* BaHf2O6Pb [P4/mmm], +5.4% shear, axes [100] and [001]: DFT (r2SCAN) mean nearest-neighbor separation 2.222 Å, minimum first-shell distance around O 2.051 Å, maximum first-shell O–neighbour separation r_max 2.091 Å
* GeNi4Si [R-3m]: DFT-PBEsol (remark: doubtful: the cell's symmetry or starting geometry may have kept it from a lower structure) mean nearest-neighbor separation 2.277 Å, lattice constant a 3.759 Å, lattice parameter c 18.45 Å, Ni-site bond length averaged over the 10 nearest neighbours 2.518 Å
* Al8Cu3Pt [C222], under biaxial strain of -3% in the (100) plane, other dimensions fixed: DFT-PBEsol mean nearest-neighbor separation 2.489 Å, minimum first-shell distance around Cu 2.454 Å, maximum first-shell Cu–neighbour separation r_max 2.555 Å
* GeO4Ti [Cmmm], at the lattice parameters of HfGeO4: DFT-PBEsol mean nearest-neighbor separation 1.975 Å, Ti-site bond length averaged over the 6 nearest neighbours 2.008 Å
* GeMg2O6Si [R3], under biaxial strain of +1.5% in the (0001) plane, other dimensions fixed: DFT (LDA) mean nearest-neighbor separation 1.857 Å, minimum first-shell distance around Si 1.780 Å, maximum first-shell Si–neighbour separation r_max 1.848 Å
* Ge2Ni11Se4 [P4mm], under biaxial strain of +2.4% in the (001) plane, other dimensions fixed: rev-vdW-DF2 mean nearest-neighbor separation 2.396 Å, minimum first-shell distance around Ni 2.303 Å, maximum first-shell Ni–neighbour separation r_max 2.625 Å
* CdO4Pb3, 2D slab, in-plane strain: +1.6%, biaxial: rev-vdW-DF2 mean nearest-neighbor separation 2.318 Å, z_max − z_min of the atomic positions 6.341 Å, minimum first-shell distance around O 2.212 Å, maximum first-shell O–neighbour separation r_max 2.384 Å
* Hg2Zn2S3Se [Pm], on the lattice of Cd2Zn2S3Se: DFT-PBE mean nearest-neighbor separation 2.438 Å, Hg-site bond length averaged over the 4 nearest neighbours 2.582 Å
* SSeSn, 2D slab, in-plane strain: +0.75%, biaxial: DFT (LDA) mean nearest-neighbor separation 2.607 Å, z_max − z_min of the atomic positions 3.195 Å, minimum first-shell distance around Se 2.677 Å, maximum first-shell Se–neighbour separation r_max 2.679 Å
* cubic zirconium nitride, under biaxial strain of +2% in the (001) plane, other dimensions fixed: DFT-PBEsol mean nearest-neighbor separation 2.276 Å, minimum first-shell distance around N 2.276 Å, maximum first-shell N–neighbour separation r_max 2.321 Å
* β-zirconium nitride chloride, under biaxial strain of -4.5% in the (0001) plane, other dimensions fixed: r²SCAN+D3(BJ) mean nearest-neighbor separation 2.270 Å, minimum first-shell distance around N 2.053 Å, maximum first-shell N–neighbour separation r_max 2.246 Å
* Co2Fe3Mn [P-3m1], at the lattice parameters of Fe3Co2Pt: DFT-PBEsol mean nearest-neighbor separation 2.489 Å, Mn-site bond length averaged over the 14 nearest neighbours 2.663 Å